* gaseous BMe3(OMe2), name: (dimethyl ether)trimethylboron: ωB97M-V//ωB97X-D3(BJ) (remark: not checked against measurements) first vertical ionization energy 9.74 eV, adiabatic IP 8.29 eV
* gaseous V(iPr)Cl3, name: trichloro(isopropyl)vanadium: ωB97M-V//ωB97X-D3(BJ) (remark: not checked against measurements; unsure, as CCSD(T) disagrees) first vertical ionization energy 8.81 eV, adiabatic ionisation potential (AIP) for forming the rearranged cation 8.12 eV
* gaseous Fe(chd)(CO)3, name: tricarbonyl(1,3-cyclohexadiene)iron: ωB97M-V//ωB97X-D3(BJ) (remark: not checked against measurements; the double hybrid and the other functionals disagree) first vertical ionization energy 7.81 eV, adiabatic IP 7.08 eV, adiabatic EA (anion rearranges during geometry optimization) 0.62 eV, VDE of the rearranged anion 2.35 eV
* gaseous Ge(OH)(iPr-amd), name: (N,N'-diisopropylacetamidinato)(hydroxo)germanium: B2GP-PLYP-D3(BJ)//ωB97X-D3(BJ) (remark: not checked against measurements) first vertical ionization energy 7.93 eV, adiabatic IP 7.28 eV
* gaseous Ru(CO)3(OH2), name: aquatricarbonylruthenium: CCSD(T)//ωB97X-D3(BJ) (remark: not checked against measurements) first vertical ionization energy 7.84 eV, adiabatic IP 6.97 eV, vertical first electron affinity 0.53 eV, AEA to a weakly bound anionic complex of fragments 1.17 eV, vertical electron detachment energy of the weakly bound anionic fragment complex 2.43 eV
* gaseous WF6(thf), name: hexafluoro(tetrahydrofuran)tungsten: r²SCAN-D4//ωB97X-D3(BJ) (remark: not checked against measurements) first vertical ionization energy 10.53 eV, adiabatic IP (cation fragments into a weakly bound complex) 8.93 eV, vertical first electron affinity 1.19 eV, AEA to a weakly bound anionic complex of fragments 2.71 eV, vertical electron detachment energy of the weakly bound anionic fragment complex 3.35 eV
* gaseous PtCl2(tmeda), name: dichloro(tetramethylethylenediamine)platinum: ωB97M-V//ωB97X-D3(BJ) (remark: not checked against measurements) first vertical ionization energy 7.81 eV, adiabatic IP 7.71 eV, AEA to a weakly bound anionic complex of fragments 0.60 eV, vertical electron detachment energy of the weakly bound anionic fragment complex 3.95 eV
* gaseous InMe2(OAc), name: (acetato)dimethylindium: CCSD(T)//ωB97X-D3(BJ) (remark: not checked against measurements) first vertical ionization energy 9.71 eV, adiabatic IP 8.68 eV, adiabatic EA (anion rearranges during geometry optimization) 0.24 eV, VDE of the rearranged anion 1.77 eV